DFT results

Task: estimate the DFT (r2SCAN) result for Si (space group No. 8).
Answer: elastic stiffness C46 1.2 GPa

Task: estimate the DFT (r2SCAN) result for CaSO3 (space group P21/c).
Answer: elastic stiffness C11 84.0 GPa, elastic stiffness C12 40.0 GPa, elastic stiffness C13 43.2 GPa, elastic stiffness C22 169 GPa, elastic stiffness C23 43.7 GPa and elastic stiffness C33 161 GPa

Task: estimate the DFT (r2SCAN) result for La4 Ni2 Zn3 (space group No. 10).
Answer: elastic stiffness C44 27.3 GPa, elastic stiffness C55 18.0 GPa, elastic stiffness C66 25.6 GPa, elastic stiffness C15 2.7 GPa, elastic stiffness C25 3.6 GPa and elastic stiffness C35 -3.3 GPa

Q: What does DFT (r2SCAN) give for In2 S4 Yb1 (space group No. 66)?
A: The elastic stiffness C44 is 11.4 GPa, the elastic stiffness C55 is 17.8 GPa and the elastic stiffness C66 is 14.0 GPa.